Simulation summary

| compound | symmetry | system | theory | remark | result | lab value |
|---|---|---|---|---|---|---|
| 2H-PbI2 | P-3m1 | - | HSE06@PBE | - | calculated lowest direct bandgap 2.792 eV | band gap = 2.3 eV (hexagonal, 300 K, direct) |
| stishovite (silicon dioxide) | - | neutral H at an interstitial site, 24-atom simulation cell | DFT-PBEsol | - | maximum host-atom displacement Δr_max 0.202 Å | - |
| cubic ReO3 | Pm-3m | Ta substituting for Re, 1 in 8 | r2SCAN+SOC | doubtful: the k-mesh, or the interpolation on it, may be too coarse | density of states N(E) averaged over approximately EF ± 0.4 eV 0.220 states/eV per atom | - |
| ordered Zr0.5Ti0.5S2 | P21/m, #11 | neutral vacancy on the S sublattice (next to 1 Ti and 2 Zr), vs. pure elements, 24 atoms/cell | DFT (LDA) | doubtful: it includes the strain energy of another functional's geometry | energy of formation 2.78 eV | - |
| PbCdSSe | R3m, #160 | neutral vacancy on the S sublattice, vs. pure elements, 28 atoms/cell | r2SCAN+rVV10 | - | energy of formation 2.93 eV | - |
| fergusonite LaNbO4 | C2/c | (010) surface, 5.7 Å film | DFT-PBEsol | - | ionization potential (IP) 6.84 eV | - |
| Fe3CoPtNi | P3m1 | (11-20) surface, 7.9 Å film | DFT (LDA) | - | surface energy 2.62 J/m^2 | - |
| Hf2TaC3 | P-3m1, #164 | - | SevenNet-l3i5 (machine-learned potential) | - | heat of formation -0.92 eV atom⁻¹ | - |
| zinc-blende cadmium(II) oxide(110) slab | - | 10.7 Å thick film | r2SCAN+D3(BJ) | - | ionization potential (IP) 5.94 eV | - |
| CdPbSeTe(11-20) slab | P3m1, #156 | 4.6 Å thick film | optB88-vdW | - | ionization potential (IP) 5.38 eV | - |
| Janus PtSSe | - | free-standing 2D crystal, layer count 1 | DFT-r2SCAN | doubtful | E_vac − E_CBM 4.89 eV | - |
| Nb3Te4(0001) slab | P63/m, #176 | 5.5 Å thick film | DFT-r2SCAN | - | density of states N(E) averaged over approximately EF ± 0.2 eV 0.462 states/eV per atom | - |